With r2SCAN+rVV10 with HSE06 band edges, we obtain for a Fm$\bar{3}$m Co$_{2}$FeAl(110)/Fd$\bar{3}$m ZnAl$_{2}$O$_{4}$(110) Schottky contact (remark: this method failed a lab check: a barrier's change between two metals on one substrate) a Schottky barrier to the conduction band of 2.50 eV and a Schottky barrier to the valence band of 3.54 eV.

With r2SCAN+rVV10 with HSE06 band edges, we obtain for P-421c Pd4Se(100) on R-3c InF3(0001), fit 2 (remark: this method failed a lab check: a barrier's change between two metals on one substrate) a Schottky barrier to the conduction band of 1.61 eV and a Schottky barrier to the valence band of 4.82 eV.

Calculations on a Fd$\bar{3}$m ZrMo$_{2}$(100)/P2$_{1}$/c La$_{2}$Si$_{2}$O$_{7}$(011) Schottky contact with r2SCAN+rVV10 with HSE06 band edges (remark: this method failed a lab check: a barrier's change between two metals on one substrate) yield a Schottky barrier to the conduction band of 2.80 eV and a Schottky barrier to the valence band of 4.15 eV.

With r2SCAN with HSE06 band edges, we obtain for a MoN contact to GaAs(110) (remark: this method failed a lab check: a barrier's change between two contacts on one III–V crystal; this method failed a lab check: a barrier's change between two nitrides or other such compounds on Si or Ge) a Schottky barrier to the conduction band of 0.615 eV and a Schottky barrier to the valence band of 0.610 eV.

Calculations on W(110) on LaScO3(001) (orthorhombic perovskite structure) with r2SCAN+rVV10 with HSE06 band edges yield a Schottky barrier to the conduction band of 1.77 eV.

With r2SCAN+rVV10 with HSE06 band edges, we obtain for a Fm$\bar{3}$m Pt(110)/Fm$\bar{3}$m CdO(100) Schottky contact, coincidence cell 2 (remark: this method failed a lab check: a barrier's change between two metals on one substrate) a Schottky barrier to the conduction band of -0.673 eV and a Schottky barrier to the valence band of 1.55 eV.

With r2SCAN+rVV10 with HSE06 band edges, we obtain for I41/amd Mo2N(100) on P4mm BaTiO3(210) (remark: this method failed a lab check: a barrier's change between two metals on one substrate) a Schottky barrier to the conduction band of 0.0963 eV and a Schottky barrier to the valence band of 3.19 eV.

Calculations on Ta(110) on ZrO$_{2}$($\bar{1}$11) (baddeleyite structure) with r2SCAN+rVV10 with HSE06 band edges yield a Schottky barrier to the conduction band of 1.30 eV.

Calculations on a Ti$_{2}$CCl$_{2}$ contact to 1L antimonene with r2SCAN+rVV10 with HSE06 band edges (remark: this method failed a lab check: a barrier's change between two contacts, against spectra) yield a Schottky barrier to the conduction band of 1.01 eV and a Schottky barrier to the valence band of 0.457 eV.

Calculations on P63/mmc La(0001) on P63/mmc InGaO3(0001) with r2SCAN+rVV10 with HSE06 band edges (remark: this method failed a lab check: a barrier's change between two metals on one substrate) yield a Schottky barrier to the conduction band of -0.490 eV and a Schottky barrier to the valence band of 3.79 eV.

Calculations on a Pd contact to InGaAs$_{2}$(001) with r2SCAN with HSE06 band edges (remark: this method failed a lab check: a barrier's change between two contacts on one III–V crystal; this method failed a lab check: a barrier's change between two nitrides or other such compounds on Si or Ge) yield a Schottky barrier to the conduction band of -0.0347 eV and a Schottky barrier to the valence band of 0.554 eV.

Calculations on an I4$_{1}$md TaAs(001)/Pbca PdS$_{2}$(001) Schottky contact with r2SCAN+rVV10 with HSE06 band edges (remark: this method failed a lab check: a barrier's change between two metals on one substrate) yield a Schottky barrier to the conduction band of 0.573 eV and a Schottky barrier to the valence band of 0.333 eV.

With r2SCAN+rVV10 with HSE06 band edges, we obtain for a R$\bar{3}$m Ti$_{5}$Al$_{2}$C$_{3}$(0001)/P6$_{3}$/mmc BN(0001) Schottky contact (remark: this method failed a lab check: a barrier's change between two metals on one substrate) a Schottky barrier to the conduction band of 1.83 eV and a Schottky barrier to the valence band of 3.68 eV.

Calculations on a Pm$\bar{3}$m TbHg(100)/Fm$\bar{3}$m KF(100) Schottky contact with r2SCAN+rVV10 with HSE06 band edges (remark: this method failed a lab check: a barrier's change between two metals on one substrate; 4f levels left out) yield a Schottky barrier to the conduction band of 0.354 eV and a Schottky barrier to the valence band of 8.05 eV.

With r2SCAN+rVV10 with HSE06 band edges, we obtain for a Fm$\bar{3}$m Al(100)/F$\bar{4}$3m ZrCoBi(100) Schottky contact (remark: this method failed a lab check: a barrier's change between two metals on one substrate) a Schottky barrier to the conduction band of 0.409 eV and a Schottky barrier to the valence band of 0.887 eV.

With r2SCAN+rVV10 with HSE06 band edges, we obtain for a P$\bar{3}$m1 NiTe$_{2}$(0001)/P6$_{3}$/mmc BN(0001) Schottky contact (remark: this method failed a lab check: a barrier's change between two metals on one substrate) a Schottky barrier to the conduction band of 3.29 eV and a Schottky barrier to the valence band of 2.22 eV.

With r2SCAN+rVV10 with HSE06 band edges, we obtain for Fm-3m Al(110) on P-3m1 Mg3Sb2(10-11) (remark: this method failed a lab check: a barrier's change between two metals on one substrate) a Schottky barrier to the conduction band of 0.0853 eV and a Schottky barrier to the valence band of 0.432 eV.

Calculations on a Fm$\bar{3}$m Co$_{2}$FeAl(111)/P$\bar{3}$m1 MgBr$_{2}$(0001) Schottky contact with r2SCAN+rVV10 with HSE06 band edges (remark: this method failed a lab check: a barrier's change between two metals on one substrate) yield a Schottky barrier to the conduction band of 0.373 eV and a Schottky barrier to the valence band of 5.09 eV.

Calculations on Ce(001) on K-ended KMgF3(001) (cubic perovskite structure) with r2SCAN+rVV10 with HSE06 band edges yield a Schottky barrier to the conduction band of 2.70 eV.

With r2SCAN with HSE06 band edges, we obtain for a C$_{49}$-TiSi$_{2}$ contact to CdSe(000$\bar{1}$) (remark: this method failed a lab check: a barrier's change between two contacts on one III–V crystal; this method failed a lab check: a barrier's change between two nitrides or other such compounds on Si or Ge) a Schottky barrier to the conduction band of -0.411 eV and a Schottky barrier to the valence band of 1.83 eV.

With r2SCAN with HSE06 band edges, we obtain for a TiAl contact to CdSe(000$\bar{1}$) (remark: this method failed a lab check: a barrier's change between two contacts on one III–V crystal; this method failed a lab check: a barrier's change between two nitrides or other such compounds on Si or Ge) a Schottky barrier to the conduction band of 0.213 eV and a Schottky barrier to the valence band of 1.20 eV.

With r2SCAN+rVV10 with HSE06 band edges, we obtain for a Fm$\bar{3}$m Al(111)/R$\bar{3}$c Cr$_{2}$O$_{3}$(0001) Schottky contact (remark: this method failed a lab check: a barrier's change between two metals on one substrate) a Schottky barrier to the conduction band of 1.56 eV and a Schottky barrier to the valence band of 2.99 eV.

Calculations on Pnma Co2Si(100) on Fd-3m C(100) with r2SCAN+rVV10 with HSE06 band edges (remark: this method failed a lab check: a barrier's change between two metals on one substrate) yield a Schottky barrier to the conduction band of 4.40 eV and a Schottky barrier to the valence band of 0.904 eV.

With r2SCAN+rVV10 with HSE06 band edges, we obtain for Fm-3m HfB12(100) on 4H SiC(11-20) (remark: this method failed a lab check: a barrier's change between two metals on one substrate) a Schottky barrier to the conduction band of 1.71 eV and a Schottky barrier to the valence band of 1.44 eV.